AlCl2F(ads) → AlCl2(ads) + F(ads) on Al-terminated Ni2Al3(10-11) was studied in harmonic transition-state theory on rev-vdW-DF2 (remark: this method missed its lab check on barriers), where its log10 of the forward rate constant in s⁻¹ (200 °C) equals 7.0, its log10 of the forward rate constant in s⁻¹ (300 °C) equals 8.1, its log10 of the forward rate constant in s⁻¹ (400 °C) equals 8.9, its log10 of the backward rate constant in s⁻¹ (300 °C, per site at unit coverages) equals 10.4 and its log10 of the reaction probability per collision from the gas (300 °C) equals 0.0.
Within HSE06 hybrid DFT, Hf on Y's site in cubic Y2O3 (space group Ia-3) (charge 0, spin 1/2, on the Y site with 6 O at a mean 2.28 Å, about C1 symmetry, nucleus: Y with 6 O at 2.23 to 2.43 Å, with the most spin) (remark: hardly checked against measurements for such a metal; the orbital term is left out, and may be large; the isotropic part lacks core polarization) is found to have an isotropic ⁸⁹Y hyperfine coupling a of -36.2 MHz and an axial ⁸⁹Y hyperfine coupling b (A∥ = a + 2b) of -3.50 MHz.
an extra Ir atom in PSG with P:Si = 1:8 (charge +1, Fermi level at mid-gap, mean over cells' lowest sites) was studied in HSE06 on r²SCAN geometries (remark: not checked against measurements; the glass is a bond-switching model), where its solution energy (against a free Ir atom) equals -1.74 eV.
Within optB88-vdW on rev-vdW-DF2 geometries, an ordered monolayer of the phosphonic acid C11H26NO3P (R-PO(OH)2 → RPO3H* + ½ H2, R = 11-aminoundecyl) on Co(0001) (clean surface) (4.76 molecules per nm², 1 per cell) (remark: not checked against measurements; noisy by about 0.05 eV) is found to have a work function of the uncoated surface of 5.24 eV.
Within r²SCAN with semicore states, an O atom (bonded to 1 In and 3 Zn at 1.95 to 2.18 Å) in amorphous InZnO_x (In/Zn = 1/5) (defect-free, quenched sample 4) (remark: such values missed their lab check; a learned potential made the glass) is found to have a quadrupole coupling C_Q of ¹⁷O of 0.46 MHz.
cubic GaSb (space group F-43m, no. 216) (under a constant hydrostatic tension of 2 GPa, in shear on (111) along [11-2], other stresses relaxed, stress and strain counted from the hydrostatic state) was studied in r2SCAN meta-GGA, where its strain normal to the plane (at 1.4% shear strain) equals 0.0 %, its strain normal to the plane (at 3.5% shear strain) equals 0.0 %, its strain normal to the plane (at 7% shear strain) equals 0.1 %, its strain normal to the plane (at 10.5% shear strain) equals 0.2 %, its strain normal to the plane (at 14% shear strain) equals 0.3 % and its strain normal to the plane (at 17.5% shear strain) equals 0.4 %.
Within r²SCAN on HSE06 geometries, aluminum incorporated on the lanthanum sublattice paired with nitrogen incorporated on the oxygen sublattice in A-La2O3 (charge 0, spin 1/2, on the O site with 6 La at a mean 2.73 Å, about Cs symmetry, nucleus: La with 6 O at 2.39 to 2.74 Å and 1 N at 2.43 Å, 2.43 Å from the atom with the most spin) (remark: this charge is never the stable one) is found to have a net spin on the atom (in its Voronoi cell) of 0.060 electrons.
Within r2SCAN meta-GGA, an O atom (bonded to 1 Ga and 4 Zn; 2.67 Å from the defect) at interstitial H (charge -1; as H on metal; nearest metals Zn at 1.6 Å, Zn at 1.7 Å, Ga at 2.5 Å, Zn at 2.5 Å and Ga at 3.0 Å) in amorphous In-Ga-Zn oxide (In:Ga:Zn = 2:1:3) (remark: not checked against measurements; a learned potential made the glass; usually not the lowest form at this charge; without the cell's charged background, about 0.2 eV higher per unit of positive charge; with the core hole its sign may differ) is found to have an initial-state O 1s binding-energy shift (relative to its element's mean in the defect-free film) of 0.00 eV and an initial-state O 1s binding-energy shift (relative to the same atom without the defect) of 0.14 eV.
the prereaction complex for the ligand exchange Ti(C2H5)2F2(g) + Zn(C2H5)2(g) → Ti(C2H5)3F(g) + Zn(C2H5)F(g) (singlet) was studied in r²SCAN-D4//ωB97X-D3(BJ) (remark: not checked against measurements), where its enthalpy at 298 K relative to the separated reactants equals -22.6 kJ/mol.
Within ωB97M-V//ωB97X-D3(BJ), the gas-phase protolysis SiH(N(CH3)2)3 + HI → SiI(N(CH3)2)3 + H2 is found to have a reaction enthalpy at 298 K of -90.1 kJ/mol, a Gibbs energy of reaction at 100 °C and 1 bar of -81.0 kJ/mol, a Gibbs energy of reaction at 200 °C and 1 bar of -78.6 kJ/mol, a Gibbs energy of reaction at 300 °C and 1 bar of -76.4 kJ/mol and a Gibbs energy of reaction at 400 °C and 1 bar of -74.4 kJ/mol.
Si on Ga's site with added H near the interface of Si3N4 on the polar faces of Al0.25Ga0.75N (3.2 Å into the Al0.25Ga0.75N from interface 1, the metal face, (0001), of Al0.25Ga0.75N against Si3N4) was studied in r2SCAN meta-GGA (remark: one site in one model; the passivant doesn't stay bonded at the defect; not checked against measurements), where its binding energy (positive if bound) relative to interstitial H 5.8 Å into the Al0.25Ga0.75N (Fermi level at the VBM of Al0.25Ga0.75N) equals -0.54 eV and its binding energy (positive if bound) relative to interstitial H 5.8 Å into the Al0.25Ga0.75N (Fermi level at mid-gap of Al0.25Ga0.75N) equals -0.54 eV.
Within HSE06 hybrid DFT, lithium incorporated on the gallium sublattice paired with titanium incorporated on the gallium sublattice in monoclinic Ga2O3 (charge +1, spin 1, on the Ga site with 4 O at a mean 1.84 Å and the Ga site with 6 O at a mean 2.00 Å, about C1 symmetry, nucleus: Ga with 4 O at 1.82 to 1.89 Å, 1.89 Å from the atom with the most spin) (remark: the sign means little, as η is near 1) is found to have a quadrupole coupling eQVzz/h of ⁶⁹Ga of 24.0 MHz and a field-gradient asymmetry η of 0.98.
Randomly placed Ag atoms on Mo sites in Mo (space group Im-3m) (3.0 per 100 lattice sites) was studied in DFT (PBEsol), where its density of states at the Fermi level equals 0.59 states/(eV atom).
Within DFT (PBEsol), hexagonal TaSi2 (space group P6_222, no. 180) (C40 structure, in shear on (11-20) along [0001], other stresses relaxed) (remark: the same calculation in r2SCAN missed its lab check) is found to have an ideal shear strength (first peak of the true stress) of 21.5 GPa.
The etch step (*Si)2SnCl2 + Cl2(g) → (*Si)SnCl3 + *SiCl (Cl2 breaking the Sn-Si back bond; once the site has reacted with 1 Cl2; Sn in place of the reacting Si atom) on chlorine-passivated Si(100)-2×1 surface with one chlorine atom on each dimer atom (1.18 nm² cell) was studied in rev-vdW-DF2//r²SCAN+rVV10 (remark: not checked against measurements; includes the strain of a crowded layer; other bonds change too), where its reaction energy (from the separated reactants to the product) equals -2.73 eV.
Aluminum incorporated on the tin sublattice paired with tantalum incorporated on the tin sublattice in rutile SnO2 (in its lowest form at each charge) was studied in HSEsol (remark: not checked against measurements), where its relaxation volume (charge +1, Fermi level at the valence band top) equals -8.6 Å³ and its relaxation volume (charge +1, Fermi level at the conduction band bottom) equals -0.1 Å³.
Within TASK on r²SCAN geometries, MgZnO2 (Pmc2₁) with 6.25% Hf substitution for Mg (1.3×10²¹ cm⁻³) (ordered alloy, periodic array of neutral dopants, at the undoped r2SCAN lattice, no spin-orbit coupling) (remark: the same calculation in HSE06 missed its lab check) is found to have a rise of the absorption edge (undoped host with as many electrons in rigid bands) of 1.508 eV, an optical effective mass (undoped host with as many electrons in rigid bands) of 0.599 m_e and a unscreened plasma energy (undoped host with as many electrons in rigid bands) of 2.47 eV.
Within r2SCAN meta-GGA, an In atom (bonded to 6 O; 3.20 Å from the defect) at an O vacancy with one H 4.0 Å away (charge +1; as H on metal; the missing O was bonded to 1 In and 2 Zn; the metals nearest to the vacant site are Zn at 1.8 Å, In at 2.2 Å, Zn at 2.3 Å, In at 2.8 Å and Ga at 3.1 Å) in amorphous InGaZnO4 generated with a cooling rate of 270 K/ps (remark: such values missed their lab check, which had only other elements; a learned potential made the glass; includes a lasting rearrangement of the glass) is found to have a quadrupole coupling C_Q of ¹¹⁵In of -111 MHz and a field-gradient asymmetry η of 0.79.
Within r²SCAN on r²SCAN+rVV10 geometries, a C atom (in CH3; bonded to 3 H, and to Al of the surface; one of 2 alike) of the adsorbed product of the step AlMe2* → AlMe* + Me* (earlier: AlMe3 monomer dissociates at its bond to Me) on adsorbate-free Al (111) facet (coverage 0.91 per nm²) (remark: the product may have lower forms) is found to have a Bader charge of C (ground state) of -0.76 e, a Bader charge of C (with the core hole, counting its charge) of -1.35 e and an adsorbate's gain of Bader electrons with the core hole (which overstates the charge transfer) of 0.62.
the formation of NH3 and P(O)(OH)2(OHfF3) from H3PO4 and HfF3(NH2) in aqueous solution (undissociated molecules at 1 mol/L in pure water, no explicit solvent) was studied in ωB97M-V/SMD//B3LYP-D4 (remark: checked against only a few measurements), where its Gibbs energy of reaction at 25 °C equals -80.7 kJ/mol and its electronic energy of reaction equals -94.8 kJ/mol.
Hf0.5Zr0.5O2 (polar orthorhombic, No. 29) doped with Zn and W on 6.25% and 6.25% of the cation sites respectively (stress-free, one quasi-random Hf14Zr14Zn2W2O64 cell, uniform polarization reversal through the tetragonal structure) was studied in r²SCAN+rVV10, where its mean travel of the anions relative to the cations equals 0.551 Å and its effective charge of an anion over its travel equals -1.98 e.
Within r²SCAN+rVV10//rev-vdW-DF2, H2 adsorbed on Si-terminated IrSi(011) (axes b < a < c) precovered with 12.7 H per nm² (1.57 nm² cell) (remark: the same calculation in rev-vdW-DF2 missed its lab check on clean surfaces) is found to have an adsorption energy (negative if bound) of -0.06 eV and a change in adsorption energy from the clean surface (positive if weaker) of 0.01 eV.
Pt segregant at the Ti-terminated Ru(0001)/TiN(111) coincidence interface (one solute atom per 1.01 nm², matched at 16:13 surface cells, rotated by 13.9°, TiN strained by 0.3% and 0.3%) was studied in RPBE (remark: not checked against measurements; an idealized interface, with no sites tried inside the TiN), where its segregation energy from a substitutional site in bulk Ru (negative if bound) (most stable site) equals -0.63 eV.
Within HSE06 hybrid DFT, V on Al's site in α-Al2O3 (space group R-3c) (neutral, 2 unpaired electrons) is found to have an on-site force constant of V (softest direction) of 24.5 eV/Å², an on-site force constant of V (intermediate direction) of 28.2 eV/Å² and an on-site force constant of V (stiffest direction) of 28.2 eV/Å².